{"compound": "m-hafnium oxide", "system": "Sn–Li complex (Sn_Hf–Li_i), charge 0, spin 1/2, about C1 symmetry, nucleus: Hf with 7 O at 2.03 to 2.27 Å, 3.94 Å from the atom with the most spin", "method": "DD-PBE0 on HSE06 geometries", "remark": "this charge is never the stable one; the isotropic part lacks core polarization", "¹⁷⁷Hf isotropic hyperfine parameter a_iso [MHz]": 10.6, "¹⁷⁷Hf anisotropic hyperfine parameter b (A∥ = a + 2b) [MHz]": 0.81}
{"compound": "HfZrO4 (HZO)", "space_group": "Pc", "system": "Mg–Ta complex (Mg_Hf–Ta_Hf), polar orthorhombic phase, Hf and Zr in alternate (001) planes, charge 0, spin 1/2, about C1 symmetry, nucleus: Hf with 7 O at 2.02 to 2.27 Å, 2.27 Å from the atom with the most spin", "method": "PBEsol on HSE06 geometries", "remark": "the isotropic part lacks core polarization", "¹⁷⁷Hf isotropic hyperfine parameter a_iso [MHz]": -13.7, "¹⁷⁷Hf anisotropic hyperfine parameter b (A∥ = a + 2b) [MHz]": -0.55}